crystal & symmetry & functional & wavelength (dip in reflectance) [nm] & reflectance (dip in reflectance) [%] \\
\hline
MgMn$_2$Ni$_9$ & P4/mmm & r2SCAN meta-GGA & 720 & 55 \\
Er$_2$Zn$_{17}$ & R-3m & r2SCAN meta-GGA & 600 & 58 \\
Zr$_4$AlGeC$_2$ & P-6m2 & r2SCAN meta-GGA & 490 & 43 \\
Ba$_2$Pd$_4$PtBi$_3$ & P-4m2 & r2SCAN+rVV10 & 440 & 33 \\
ZrRh$_4$Zn$_2$Si & P4/mmm & r2SCAN meta-GGA & 660 & 48 \\
Ba$_6$Ag$_5$Ge & Immm & r2SCAN meta-GGA & 610 & 33 \\
Ti$_4$AlC$_2$Sb & P-6m2 & r2SCAN meta-GGA & 460 & 38 \\
Y6CO5 & C2/m & r2SCAN meta-GGA & 420 & 7 \\
ScMnPt$_2$ & I4/mmm & r2SCAN meta-GGA & 450 & 41 \\
Na3Sr(O2)4 & Fmmm & r2SCAN meta-GGA & 600 & 0.0 \\
MgCuIn & Pnma & r2SCAN meta-GGA & 500 & 46 \\
Sr$_2$PdCu$_3$Sn$_4$ & P-4m2 & r2SCAN meta-GGA & 490 & 34 \\
CaCuAgSi$_2$ & I-4m2 & r2SCAN meta-GGA & 550 & 35 \\
BaPd2Sb2 & P21/m & r2SCAN+rVV10 & 480 & 24 \\
CuAl4 & I4/m & r2SCAN meta-GGA & 570 & 73 \\
HfTi$_3$C$_2$Sb$_2$ & P3m1 & r2SCAN meta-GGA & 460 & 40 \\
Ba3NiC4 & C2/m & r2SCAN meta-GGA & 620 & 30 \\
NiPtAl$_2$ & P4/mmm & r2SCAN meta-GGA & 700 & 39 \\
Er$_4$Os$_7$Ge$_6$ & Im-3m & r2SCAN meta-GGA & 420 & 40 \\
CuPdO$_2$ & Pmmm & r2SCAN+U & 390 & 17 \\
ZrGa2Al3 & C2/c & r2SCAN meta-GGA & 620 & 61 \\
Mn$_3$FeN$_4$ & I-42m & r2SCAN meta-GGA & 650 & 40 \\
BaSrAu3 & Cmcm & r2SCAN meta-GGA & 490 & 36 \\
Pt$_2$CuSn$_4$ & R-3m & r2SCAN meta-GGA & 560 & 55 \\
SmTe2 & P4/nmm & r2SCAN+rVV10 & 570 & 25 \\
Sc$_5$Rh$_4$Si$_6$ & Immm & r2SCAN meta-GGA & 630 & 42 \\
NiPdCuSb & F-43m & r2SCAN meta-GGA & 630 & 34 \\
Mg3PtAg2 & P4/mmm & r2SCAN meta-GGA & 540 & 70 \\
MgTi$_3$ & P-6m2 & r2SCAN meta-GGA & 480 & 50 \\
Mn5Co & P4/mmm & r2SCAN meta-GGA & 560 & 45 \\
YCu$_2$Sb$_2$O$_4$S$_2$ & I4/mmm & r2SCAN+rVV10 & 470 & 21 \\
AlB2-type LuB2 & P6/mmm & r2SCAN meta-GGA & 440 & 30 \\